With DD-PBE0 on HSE06 geometries, we obtain for the La–F complex (La_Zr–F_O) in HfZrO₄ (space group #7) (polar orthorhombic phase, Hf and Zr in alternate (001) planes, charge -1, spin 1/2, on the O site with 1 Hf and 2 Zr at a mean 2.11 Å, about C1 symmetry, nucleus: O with 2 Hf at 2.13 to 2.19 Å and 2 Zr at 2.14 to 2.17 Å, 2.17 Å from the atom with the most spin) (remark: this charge is never the stable one) an isotropic ¹⁷O hyperfine coupling a of -1.83 MHz, an axial ¹⁷O hyperfine coupling b (A∥ = a + 2b) of -6.49 MHz, a quadrupole coupling eQVzz/h of ¹⁷O of -0.84 MHz and a net spin on the atom (in its Voronoi cell) of 0.077 electrons. Calculations on the Zr–Y complex (Zr_Al–Y_Al) in sapphire (Al₂O₃) (charge 0, spin 1/2, about C3 symmetry, nucleus: O with 4 Al at 1.86 to 1.99 Å, 3.39 Å from the atom with the most spin, mean of 3 alike) with r2SCAN on HSE06 geometries (remark: in a test radical the isotropic part was over 25% off the all-electron value) yield an isotropic ¹⁷O hyperfine coupling a of -3.01 MHz and an axial ¹⁷O hyperfine coupling b (A∥ = a + 2b) of -0.66 MHz. Calculations on substitutional Os on the Hf site (Os_Hf) in monoclinic HfO₂ (space group #14) (charge 0, spin 1, about C1 symmetry, nucleus: O with 1 Os at 1.94 Å and 2 Hf at 2.06 to 2.17 Å, 1.94 Å from the atom with the most spin) with PBEsol on HSE06 geometries yield an isotropic ¹⁷O hyperfine coupling a of -2.21 MHz, an axial ¹⁷O hyperfine coupling b (A∥ = a + 2b) of -5.32 MHz, a quadrupole coupling eQVzz/h of ¹⁷O of -3.68 MHz and a net spin on the atom (in its Voronoi cell) of 0.130 electrons. With HSE06 hybrid DFT, we obtain for the Hf–C complex (Hf_Zr–C_O) in m-ZrO₂ (charge +3, spin 1/2, on the O site with 3 Zr at a mean 2.09 Å, about C1 symmetry, nucleus: O with 1 C at 1.39 Å and 3 Zr at 2.21 to 2.63 Å, 1.39 Å from the atom with the most spin) an isotropic ¹⁷O hyperfine coupling a of -10.0 MHz, an axial ¹⁷O hyperfine coupling b (A∥ = a + 2b) of -14.8 MHz, a quadrupole coupling eQVzz/h of ¹⁷O of -7.81 MHz, a field-gradient asymmetry η of 0.66, a net spin on the atom (in its Voronoi cell) of 0.093 electrons and a net s spin on the atom (in its PAW sphere) of 0.001 electrons. With DD-PBE0 on HSE06 geometries, we obtain for Ru on Ti's site in tetragonal SrTiO3 (space group I4/mcm) (charge +2, spin 1, about C1 symmetry, nucleus: O with 1 Ti at 1.96 Å, 1 Ru at 1.97 Å and 2 Sr at 2.72 to 2.76 Å, 1.97 Å from the atom with the most spin) (remark: some of the distortion may be the host's own) an isotropic ¹⁷O hyperfine coupling a of -0.82 MHz, an axial ¹⁷O hyperfine coupling b (A∥ = a + 2b) of 3.74 MHz, a quadrupole coupling eQVzz/h of ¹⁷O of -4.30 MHz and a net spin on the atom (in its Voronoi cell) of 0.090 electrons. With HSE06 hybrid DFT, we obtain for substitutional Al on the Y site (Al_Y) in cubic Y₂O₃ (charge -1, spin 1/2, on the Y site with 6 O at a mean 2.28 Å, about C1 symmetry, nucleus: O with 4 Y at 2.22 to 2.31 Å, 4.2 Å from the atom with the most spin) an isotropic ¹⁷O hyperfine coupling a of -17.8 MHz, an axial ¹⁷O hyperfine coupling b (A∥ = a + 2b) of -3.54 MHz, a quadrupole coupling eQVzz/h of ¹⁷O of -0.96 MHz, a field-gradient asymmetry η of 0.74, a net spin on the atom (in its Voronoi cell) of 0.068 electrons and a net s spin on the atom (in its PAW sphere) of 0.002 electrons. With r2SCAN on HSE06 geometries, we obtain for the Mg–Li complex (Mg_Zn–Li_Zn) in monoclinic InGaZnO₄ (space group #10) (Ga and Zn ordered in rows, charge +1, spin 1, about Cs symmetry, nucleus: O with 1 Li at 1.92 Å and 3 In at 2.14 to 2.15 Å, 2.84 Å from the atom with the most spin) (remark: in a test radical the isotropic part was over 25% off the all-electron value) an isotropic ¹⁷O hyperfine coupling a of -8.22 MHz and an axial ¹⁷O hyperfine coupling b (A∥ = a + 2b) of 4.54 MHz. With DD-PBE0 on HSE06 geometries, we obtain for the Cu–Hf complex (Cuᵢ–Hf_Si) in α-quartz SiO₂ (charge 0, spin 1/2, about C1 symmetry, nucleus: O with 2 Si at 1.63 to 1.64 Å and 1 Cu at 2.14 Å, 2.14 Å from the atom with the most spin) (remark: this charge is never the stable one) an isotropic ¹⁷O hyperfine coupling a of -23.1 MHz, an axial ¹⁷O hyperfine coupling b (A∥ = a + 2b) of -1.98 MHz, a quadrupole coupling eQVzz/h of ¹⁷O of -5.31 MHz and a net spin on the atom (in its Voronoi cell) of 0.017 electrons. With r2SCAN on HSE06 geometries, we obtain for the Zn–Li complex (Zn_Ga–Li_Ga) in β-Ga₂O₃ (space group #12) (charge 0, spin 1/2, on the Ga site with 4 O at a mean 1.84 Å and the Ga site with 4 O at a mean 1.84 Å, about C1 symmetry, nucleus: O with 2 Ga at 1.87 to 1.98 Å and 1 Li at 1.93 Å, with the most spin) (remark: in a test radical the isotropic part was over 25% off the all-electron value) an isotropic ¹⁷O hyperfine coupling a of -106 MHz and an axial ¹⁷O hyperfine coupling b (A∥ = a + 2b) of -95.1 MHz. Calculations on the Si–Al complex (Si_Hf–Al_Si) in hafnon (HfSiO₄) (charge 0, spin 1/2, about C1 symmetry, nucleus: O with 1 Si at 1.78 Å and 1 Al at 1.87 Å, with the most spin) with r2SCAN on HSE06 geometries (remark: a lower, rearranged state exists; in a test radical the isotropic part was over 25% off the all-electron value) yield an isotropic ¹⁷O hyperfine coupling a of -106 MHz and an axial ¹⁷O hyperfine coupling b (A∥ = a + 2b) of -80.6 MHz. Calculations on an oxygen divacancy (V_O–V_O) in zircon (ZrSiO₄) (charge -3, spin 1/2, about C1 symmetry, nucleus: O with 1 Si at 1.62 Å and 2 Zr at 2.11 to 2.28 Å, 2.28 Å from the atom with the most spin) with HSE06 hybrid DFT yield an isotropic ¹⁷O hyperfine coupling a of -5.00 MHz, an axial ¹⁷O hyperfine coupling b (A∥ = a + 2b) of -3.81 MHz, a quadrupole coupling eQVzz/h of ¹⁷O of -3.16 MHz, a field-gradient asymmetry η of 0.73, a net spin on the atom (in its Voronoi cell) of 0.040 electrons and a net s spin on the atom (in its PAW sphere) of 0.001 electrons. Calculations on the Ti–F complex (Ti_Mg–F_O) in MgO (charge +1, spin 1, about C4v symmetry, nucleus: O with 6 Mg at 2.09 to 2.11 Å, 4.69 Å from the atom with the most spin, mean of 4 alike) with PBEsol on HSE06 geometries yield an isotropic ¹⁷O hyperfine coupling a of -0.44 MHz, an axial ¹⁷O hyperfine coupling b (A∥ = a + 2b) of -0.13 MHz, a quadrupole coupling eQVzz/h of ¹⁷O of 0.10 MHz and a net spin on the atom (in its Voronoi cell) of 0.001 electrons. Calculations on the P–F complex (P_Si–F_O) in sinoite (Si₂N₂O) (charge +1, spin 1/2, about C1 symmetry, nucleus: O with 2 Si at 1.61 to 1.63 Å, 4.11 Å from the atom with the most spin) with DD-PBE0 on HSE06 geometries yield an isotropic ¹⁷O hyperfine coupling a of -3.78 MHz, an axial ¹⁷O hyperfine coupling b (A∥ = a + 2b) of -1.00 MHz, a quadrupole coupling eQVzz/h of ¹⁷O of -5.59 MHz and a net spin on the atom (in its Voronoi cell) of 0.006 electrons.